Simulation summary

According to DFT-r2SCAN, tetragonal Mn2B in I4/mcm (-1.5% biaxial strain in the (001) plane) has a density of states N(E) averaged over approximately EF ± 0.2 eV of 0.828 states/eV per atom, a strain energy per atom of 7.837 meV atom⁻¹ and an average in-plane normal stress (+ tensile, − compressive) of -9.548 GPa.
According to DFT-PBEsol, HfCr2TiN2 in Pm has a density of states N(E) averaged over approximately EF ± 0.2 eV of 0.689 states/eV per atom, a spin polarization near EF of -10.98 % and a largest atomic spin magnetic moment of 0.641 μ_B.
At the DFT-PBEsol level, orthorhombic Ti3Nb2Ru3 in Cmmm (+1.5% shear strain between [010] and [100]) shows a density of states N(E) averaged over approximately EF ± 0.2 eV of 0.698 states/eV per atom, a strain energy per atom of 0.726 meV atom⁻¹ and a stress in shear of 1.087 GPa.
According to DFT-HSE06, Y3NiZn2Al3 in P-62m (+2% uniaxial strain along [0001], other dimensions held) has a density of states N(E) averaged over approximately EF ± 0.2 eV of 0.398 states/eV per atom.
According to DFT (LDA), orthorhombic SrIrIn2 in Cmcm has a density of states N(E) averaged over approximately EF ± 0.2 eV of 0.510 states/eV per atom.
At the DFT-PBEsol level, tetragonal BaAl2NbO6 in I-42m (at 4 GPa) shows a density of states N(E) averaged over approximately EF ± 0.2 eV of 0.570 states/eV per atom.
At the vdW-DF-cx level, trigonal HfNbPtS6 in P3m1 (-1.5% biaxial strain in the (0001) plane) shows a density of states N(E) averaged over approximately EF ± 0.2 eV of 0.263 states/eV per atom.
At the WC level, LaFe2Si in P63/mmc shows a density of states N(E) averaged over approximately EF ± 0.2 eV of 0.729 states/eV per atom, a spin polarization near EF of -2.04 % and a largest atomic spin magnetic moment of 1.521 μ_B.
At the vdW-DF2 level, In2Sn7 in P-31m shows a density of states N(E) averaged over approximately EF ± 0.2 eV of 0.478 states/eV per atom.
At the HSEsol level, hexagonal Y3Pd2In3 in P-62m (-1.6% biaxial strain in the (0001) plane) shows a density of states N(E) averaged over approximately EF ± 0.2 eV of 0.483 states/eV per atom and an average in-plane normal stress (+ tensile, − compressive) of -2.404 GPa.
At the MS-B86bl level, rhombohedral IrCo2AgAl4 in R-3m shows a density of states N(E) averaged over approximately EF ± 0.2 eV of 0.698 states/eV per atom.
At the DFT-r2SCAN level, cubic RhNi7 in Fm-3m (-2.4% biaxial strain in the (001) plane) shows a density of states N(E) averaged over approximately EF ± 0.2 eV of 1.192 states/eV per atom, a spin polarization near EF of -74.13 %, a largest atomic spin magnetic moment of 0.875 μ_B, an orbital moment of the most magnetic element of 0.051 μ_B, a strain energy per atom of 12.99 meV atom⁻¹ and an average in-plane normal stress (+ tensile, − compressive) of -8.335 GPa.